First-principles data

DFT-HSE06 predicts that CuSnIrS4 (Imma) has a calculated band gap of 1.5 eV.
DFT-r2SCAN predicts that Mg2Sc3TiS8 (R-3m) has an elastic constant (C11) of 123 GPa, an elastic constant (C12) of 61.9 GPa, an elastic constant (C13) of 49.4 GPa, an elastic constant (C33) of 127 GPa, an elastic constant (C44) of 25.6 GPa and an elastic constant (C14) of 10.1 GPa.
r2SCAN+rVV10 predicts that Cs$_2$CaMgAs$_2$ (P-4m2) has a distance to the next valence band of 0.00 eV.
DFT-r2SCAN predicts that CrNiPt$_3$ (Cmcm) has an energy of formation of -0.3 eV per atom.
r2SCAN+rVV10 gives CuAsO$_3$ (Pmma) a field gradient Vzz (Cu) of -12.5 ×10²¹ V/m², a field gradient's asymmetry (Cu) of 0.30, a quadrupole coupling size (Cu) of 66.4 MHz and a highest NQR line (Cu) of 33.7 MHz.
DFT-r2SCAN predicts that SrSc$_4$In$_5$ (P4/mmm) has a width of hyperbolic range of 0.02 eV and a mean interband ε2 from 800 to 2500 nm of 36.
r2SCAN+rVV10 gives Y$_2$ScTe$_2$ (P4/mbm) a volume of 26 Å³ per atom.
r2SCAN + SOC gives BiMgIrO6 (P-31c) a magnetic anisotropy constant of 5.92 MJ/m³ and a magnetic anisotropy energy of 4.0 meV per magnetic atom.